Computed values

## orthorhombic VW in Cmmm, -4.5% biaxial strain in the (001) plane
GGA-PBEsol results
electronic density of states near the Fermi level (within about 0.2 eV): 0.792 states/eV per atom
average vF: 5.532 10⁵ m/s

## CuSnO2 in P4mm, -1.5% biaxial strain in the (001) plane
rev-vdW-DF2 results
unit-cell edge length a: 3.792 Å
c: 4.429 Å
mass density: 5.586 g/cm³
mean nearest-neighbor separation: 2.014 Å
distance from copper to the closest atom in its first coordination shell: 1.934 Å
longest Cu–neighbour distance in the first coordination sphere: 1.934 Å

## tetragonal manganese dioxide in P42nm, at 12 GPa
GGA-PBE results
theoretical band gap: 0.44 eV
observed: MnO2 (β, P42/mnm) at ambient pressure: band gap 0.26 eV

## trigonal S3SeTe2Zn6 in P3m1, +1.6% biaxial strain in the (0001) plane
GGA-PBEsol results
directionally averaged hole effective mass (harmonic mean): 0.292 m₀
E_strain: 3.936 meV/atom
mean biaxial stress (tension positive): 1.904 GPa

## monoclinic ordered CuInS1.5Se0.5 in C2, -1.5% biaxial strain in the (001) plane
GGA-PBEsol results
unit-cell edge length a: 12.30 Å
cell length b: 5.470 Å
c: 5.643 Å
mass density: 5.187 g/cm³
mean nearest-neighbor separation: 2.336 Å
distance from copper to the closest atom in its first coordination shell: 2.260 Å

## monoclinic ordered Mg0.2Zn0.8O in C2/m, +2.25% uniaxial strain along [001]
r2SCAN+D4 results
remark: doubtful
directionally averaged hole effective mass (harmonic mean): 0.899 m₀

## TlGaTe2 in I4/mcm, -4.5% uniaxial strain along [001], other dimensions held
GGA-PBEsol results
lowest q = 0 optical phonon frequency ν_opt (minus sign if imaginary): 27.99 cm-1

## trigonal CdCu2O4Sn in P-3m1, at 5 GPa
GGA-PBEsol results
ΔV/V0: -4.602 %

## tetragonal NbRe2 in I4/mmm
optB88-vdW results
bulk elastic modulus: 295 GPa

## tetragonal CoFe2Ni in P4/mmm
GGA-PBE results
mean atomic volume: 11.3 A^3/atom

## ZrAu2 in I4/mmm, on the lattice of TiAu2
GGA-PBEsol results
electronic density of states near the Fermi level (within about 0.2 eV): 0.464 states/eV per atom
average vF: 2.566 10⁵ m/s

## Hf2W in Cmmm, +2.4% uniaxial strain along [010]
PET-MAD-S 1.6 (machine-learned potential) results
mean atomic volume: 19.9 A^3/atom